Calculated properties

* rutile SnO2 (space group P42/mnm), (100) face, 4.8 Å slab: PW91 electron affinity 6.21 eV [lab value: SnO2 (P42/mnm): electron affinity 4.8 eV]
* Cd2HgSeTe2 (space group P3m1), As_Se center, 1 out of 4: MACE-MPA-0 (machine-learned potential) energy of substitution 1.18 eV
* YInGa2Al2N6 (space group P1): MACE-MPA-0+D3(BJ) (machine-learned potential) GH 72.22 GPa, Hill Young's modulus EH 187.9 GPa, highest Γ-point phonon frequency of the simulation cell 720.0 cm^-1, Poisson's ratio (Voigt–Reuss–Hill average) 0.301, aggregate compressional wave velocity VP 6.903 km s⁻¹, speed of sound (shear waves, polycrystal) 3.686 km s⁻¹
* rhombohedral Sb: PBE (remark: doubtful) DOS near EF (about ±0.2 eV) 0.085 states/eV per atom
* Fe2Ga3Al3 (space group P2/m), V_Ga^0 center (site 1 of 3), relative to the pure elements, supercell of 32 atoms: PBE E_form 2.53 eV
* CdHgZnTe3 (space group Imm2), (010) face, 6.7 Å slab: SevenNet-l3i5 (machine-learned potential) γ_surf 0.17 J m-2
* PbSb2O6-type CaSb2O6 (space group P-31m), (11-20) face, 8.0 Å slab: PBE ionization potential (IP) 7.12 eV
* BaFe2Se3 (space group Cmcm), V_Ba^0 center, relative to the pure elements, supercell of 24 atoms: PBE (remark: doubtful: it includes the strain energy of another functional's geometry) E_form 3.18 eV
* InGa4As5 (space group I-4), Be_Ga center, with 8.33% beryllium: PBEsol lattice parameter a 9.043 Å, c lattice constant 5.677 Å, ⟨dNN⟩ (dopant site, 4-fold coordination) 2.268 Å, relative change in mean atomic volume -2.008 %
* AgHF2 (space group R-3m), (11-20) face, 7.4 Å slab: PBE ionization potential (IP) 5.97 eV
* NiSi, (100) film, about 8 Å thick: PBE lattice parameter a 3.335 Å, b-axis length 5.640 Å, avg. NN distance rNN 2.284 Å, geometric thickness (center to center of the outermost atoms) 6.856 Å
* Hf2CN (space group R-3m), N_C^0 center, relative to the pure elements, supercell of 52 atoms: MACE-MPA-0 (machine-learned potential) E_form -1.69 eV
* MoAs2 (space group C2/m), (100) surface, 7.9 Å film: r2SCAN work function Φ 4.59 eV
* AuSn2Sb2 (space group Aea2): r2SCAN (remark: doubtful: it includes the strain energy of another functional's geometry) E_f 0.11 eV atom⁻¹
* wurtzite MgTe, (11-20) face, 6.9 Å slab: PBE γ_surf 0.31 J m-2
* In3GaSe4, sheet: PBE0@PBE electron affinity 3.58 eV
* Fe8CN (space group Fm-3m): MACE-MPA-0 (machine-learned potential) E_f 0.02 eV atom⁻¹
* GaP (space group R-3m), (0001) face, 6.4 Å slab: PBE calculated Eg 1.66 eV [lab value: bulk GaP (phase not stated): band gap 2.24 eV (indirect, fundamental absorption edge)]
* MgAg2La, slab model of the (110) surface, thickness t ≈ 10 Å (ordered-cell indices), Y substitution at the outermost La sites: RPBE work function Φ 3.14 eV
* NbSiC2 (space group P3m1), P_C center (next to 3 Si), 1 out of 16: MACE-MPA-0 (machine-learned potential) energy of substitution 0.25 eV
* Ti, slab model of the (11-20) surface, thickness ≈ 9 Å, Al substituted for the outermost Ti: PBE work function Φ 4.27 eV
* Cd4SeS2Te (space group Pm): r2SCAN highest Γ-point phonon frequency of the simulation cell 272.1 cm^-1, mixing energy relative to Cd4S3Te and Cd4Se3Te in the Pmm2 structure 0.351 meV atom⁻¹
* La2ScInO6 (space group P21/c), (010) surface, 8.8 Å film: PBEsol electron affinity 2.93 eV
* Fe6CoNiB8 (space group C2): PBEsol ρ_calc 7.215 g/cm³, avg. NN distance rNN 1.946 Å, lattice parameter a 4.110 Å, b-axis length 14.70 Å, c lattice constant 4.110 Å, lattice angle β of the conventional cell 90.29 deg